Computed values

MS2 run on MoSeTe (space group P6_3mc, hexagonal), 2D sheet, number of layers: 1 (remark: doubtful: it includes the strain energy of another functional's geometry) finished: formation energy from the elements = -0.47 eV/atom
DFT (LDA) run on In5P4As (space group Cm, monoclinic), neutral point defect v_In (site 4 of 5), 30-atom cell, chemical potentials of the pure elements (remark: doubtful: it includes the strain energy of another functional's geometry) finished: ΔEf = 4.55 eV
SevenNet-0 (machine-learned potential) run on Be3ZnO4 (space group Amm2), (110) surface, 5.1 Å film finished: specific surface energy = 0.99 J m-2
DFT-PBEsol run on Sn3C2Ge (space group P3m1), (11-20) surface, 5.7 Å film finished: density of states N(E) averaged over approximately EF ± 0.2 eV = 0.403 states/eV per atom
DFT-PBE run on NaHFCl (space group R3m) finished: atomic volume = 19.1 Å^3/atom
DFT-PBE run on Ba4BiSb (space group I4mm, tetragonal), (100) surface plane, 8.0 Å slab finished: work function Φ = 2.59 eV
DFT-PBEsol run on RhCo (space group R-3m, rhombohedral), (11-20) surface plane, 5.2 Å slab finished: specific surface energy = 2.63 J m-2
DFT-PBEsol run on AuCuSn2 (space group P-3m1, trigonal), (10-10) surface plane, 11.2 Å slab finished: work function Φ = 4.30 eV
PBE+D3(BJ) run on Sb2SeSTe (space group P2/m, monoclinic), 2D sheet, thickness of 3 layers finished: cleaving energy = 0.40 J m-2
HSE06@PBE run on Bi2Sb2S3Se3 (space group Cm), neutral Se vacancy (site 2 of 3), 30-atom cell finished: theoretical largest spacing between adjacent energy levels near the Fermi level = 0.907 eV, theoretical E_LUMO − E_HOMO = 0.907 eV
DFT-PBEsol run on rutile germania, (100) surface plane, 4.4 Å slab finished: electron affinity = 6.05 eV
PBE+D3(BJ) run on rutile-type silicon dioxide, (110) surface plane, 9.0 Å slab finished: IP = 7.74 eV [observed: SiO2 (amorphous): ionisation energy = 9.4 eV]
PET-OMAD-S (machine-learned potential) run on Ag2PdSn (space group P3m1, trigonal) finished: formation energy from the elements = -0.04 eV/atom
DFT-r2SCAN run on CsCo2As2 (space group I4/mmm, tetragonal) finished: density of states N(E) averaged over approximately EF ± 0.4 eV = 0.532 states/eV per atom
DFT (LDA) run on Bi2PV3C6, 2D sheet (remark: doubtful: the cell and its end members may not have kept one structure) finished: mixing energy relative to isostructural BiVC2 and PVC2 sheets = -74.37 meV per atom
DFT (LDA) run on SnGeS2Se2 (space group C2/m, monoclinic), 2D sheet, number of layers: 1 finished: cleaving energy = 0.20 J m-2